First-principles data

DFT-r2SCAN predicts that Li1 Na1 Nb2 O4 (space group #187) (2/2 superlattice) has a hole eff. mass (directional harmonic avg.) of 0.672 m0.
DFT-PBEsol gives Ge3PO4F3 (space group P1) a static k value of 13.
r2SCAN+D3(BJ) gives Hf1 O3 Zn1 (space group #148) (remark: without LO-TO splitting) a highest Γ-point phonon frequency of 677 cm-1.
DFT-r2SCAN predicts that Hf1 Mo1 Ti1 Zn1 (space group #99) has a crystallographic density Dx of 9.485 g cm⁻³, a mean nearest-neighbour (NN) spacing of 2.760 Å, a unit cell dimension a of 3.296 Å, a c-axis length of 6.249 Å and a mean distance between the zinc site and the 14 closest atoms of 3.015 Å.
HSE06+D3(BJ) predicts that As1 F1 Se5 (space group #1) has a hole eff. mass (directional harmonic avg.) of 0.598 m0, a G_VRH of 9.03 GPa, a Hill Young's modulus EH of 22.76 GPa, a maximum zone-centre phonon frequency ω_max of the modelled cell of 545.2 cm-1 and a VRH Poisson's ratio of 0.260.
DFT-r2SCAN gives Cu2 In2 S2 Se3 Zn1 (space group #8) a maximum zone-centre phonon frequency ω_max of the modelled cell of 333.1 cm-1 and an E_mix (ref. Cu2ZnIn2S5 and Cu2ZnIn2Se5, both Cm) of 1.659 meV per atom.
DFT-r2SCAN predicts that Hg2 Li2 P1 Sb1 (space group #160) (cell parameters taken from Li2Cd2PSb) has a lowest zone-center optical phonon frequency (negative if imaginary) of 26.81 cm-1.
PBEsol+DMFT gives Nb1 P1 Se1 (space group #71) a largest lasting magnetic moment of any d shell in the paramagnetic regime of 0.065 Bohr magnetons, a largest instantaneous d-shell moment m_inst of 1.680 Bohr magnetons and a m*/m_band of 1.071.
DFT-PBEsol predicts that Ga3 In2 N4 Sb1 (space group #44) has an enthalpy of formation of -0.1 eV per atom.
DFT-HSE06 gives Be1 Cd2 O3 (space group #44) (under biaxial strain of -2.4% in the (001) plane, other dimensions fixed) a computed bandgap energy of 2.0 eV.
DFT (LDA) predicts that Sr3Se2Te (space group P-3m1) has an average volume per atom of 31 Å^3/atom.
EAM (force field) predicts that WMoPd4 (space group P4/mmm) has a G_VRH of 29.84 GPa, a Hill Young's modulus EH of 83.77 GPa, a second-order elastic constant C11 of 215.2 GPa, a second-order elastic constant C12 of 90.75 GPa, a second-order elastic constant C13 of 131.3 GPa and a second-order elastic constant C33 of 166.6 GPa.